- monoclinic HfO2 in P21/c, tin on the hafnium site, net magnetization 0 μB (q = 0), 1 μB (q = -1): HSE06 hybrid DFT (remark: one charge is never the lowest (negative U); from an extrapolated curve; such values missed their lab check) ΔE_rel at q = -1, initial geometry q = 0 1.11 eV, Huang–Rhys factor in charge state -1, starting from the geometry of charge state 0 23
- clean W(110) surface, reaction [C2H3O2]* + HfCp(NMe2)3 → NMe2* + [C2H3O2]Hf(C5H5)(NMe2)2* (HfCp(NMe2)3 = (cyclopentadienyl)tris(dimethylamido)hafnium) at a full inhibitor layer of acetic acid (bound by AcOH → C2H3O2* + ½ H2; 7.4 per nm²), less one molecule per cell,, 1.48 nm² periodic slab, gas held at 10 Pa: transition-state theory on rev-vdW-DF2//r²SCAN+rVV10 (remark: not checked against measurements; from a constrained structure, not a true saddle; with estimated vibrations) log k (base 10, k in s⁻¹) for the surface reaction from the adsorbed state at 250 °C -54.9
- Cu in Fm-3m, constant hydrostatic P = 8 GPa, tension ∥ [111], other σij relaxed, σ and ε referenced to the state under P alone: RPBE (remark: past the first instability in r2SCAN) σ_true (tension, ε = 27.5%) 26.2 GPa, σ_true (tension, ε = 30%) 25.5 GPa
- amorphous Al2O3 bearing 7.2 fluorine atoms per square nanometer, reaction F* + RuO4 → RuO4F* (bound by one of its O in the place of that F), 1.11 nm² periodic slab, gas held at 10 Pa: transition-state theory on rev-vdW-DF2//r²SCAN+rVV10 (remark: this method missed its lab check on sticking probabilities; one patch of a glass that a learned potential made; the slab has a lower form) activation energy for reaction out of the adsorbed state from the Arrhenius equation at 250 °C 1.05 eV, log k (base 10, k in s⁻¹) for the surface reaction from the adsorbed state at 250 °C 2.0, log10(k_−1/s⁻¹) for the reverse step at 250 °C 10.2, log10(r_fwd / s⁻¹) per site at 250 °C, reverse reaction neglected -3.6